Computed values

ZrPtGa (P-62m) / r²SCAN / density of states within about 0.4 eV of the Fermi energy 0.319 states/eV per atom
Hf5Ga2C3 (C2/m), P at the C position (site 2 of 2), substitution level 1/9 / HSE / density of states within about 0.4 eV of the Fermi energy 0.224 states/eV per atom
Zr4CuC2N (R-3m), neutral C vacancy, simulation box of 32 atoms / r2SCAN+SOC (remark: doubtful: the cells may differ in a second way, such as a distortion that only some of them made, so their differences needn't come from the stated change) / density of states within about 0.4 eV of the Fermi energy 0.468 states/eV per atom
Ir4Zn3Si (I4/mmm) / HSE12 / density of states within about 0.4 eV of the Fermi energy 0.186 states/eV per atom
Co2FeSi (Fm-3m), Ge at the Fe position, substitution level 1/8 / r²SCAN / density of states within about 0.4 eV of the Fermi energy 0.322 states/eV per atom / near-E_F spin polarization -13.24 % / total magnetic moment per cell 43.94 μ_B / largest on-site spin moment 3.141 μ_B
TiIrGe (P-62c), Zr at the Ti position, substitution level 1/12 / r2SCAN+SOC / density of states within about 0.4 eV of the Fermi energy 0.367 states/eV per atom
Zr3NbN3 (Cmcm) / BEEF-vdW / density of states within about 0.4 eV of the Fermi energy 0.476 states/eV per atom
YC2 (C2/m), neutral C vacancy (next to 2 C), 24-atom cell / GGA-PBEsol / density of states within about 0.4 eV of the Fermi energy 0.184 states/eV per atom
Fe2Pt (Fd-3m), Ir substituting for Pt, 1 in 8 / r2SCAN+rVV10 / density of states within about 0.4 eV of the Fermi energy 0.479 states/eV per atom / near-E_F spin polarization -47.64 % / largest on-site spin moment 2.863 μ_B
LaMnSiN (P4/nmm) / WC / density of states within about 0.4 eV of the Fermi energy 0.518 states/eV per atom / near-E_F spin polarization 8.71 % / largest on-site spin moment 1.691 μ_B
V15Mn (Cmmm), W substituting for V (site 1 of 7), 1 in 30 / r²SCAN / density of states within about 0.4 eV of the Fermi energy 1.401 states/eV per atom
Hf2TaNbN2 (P4mm) / HSE / density of states within about 0.4 eV of the Fermi energy 0.338 states/eV per atom / enthalpy of mixing ΔH_mix from the P4/nmm end members HfNbN and HfTaN -1.843 meV atom⁻¹
ordered TiW0.5Mo0.5S4 (Pmm2), neutral Mo antisite on the Ti site (site 1 of 2), simulation box of 24 atoms / GFN1-xTB (tight binding) (remark: doubtful: it relaxed to a cell whose proportions differ from the given one's by over 8%) / density of states within about 0.4 eV of the Fermi energy 0.635 states/eV per atom
Mg2Pd9In (P4/mmm), Sn substituting for In, 1 in 4 / HSE / density of states within about 0.4 eV of the Fermi energy 0.582 states/eV per atom
Au4Sn3 (I-43d), Sb at the Sn position, substitution level 1/12 / HSE12 / density of states within about 0.4 eV of the Fermi energy 0.304 states/eV per atom
Co3PtAl4 (P4/mmm), Ir at the Co position (site 3 of 3), substitution level 1/12 / r2SCAN+SOC / density of states within about 0.4 eV of the Fermi energy 0.420 states/eV per atom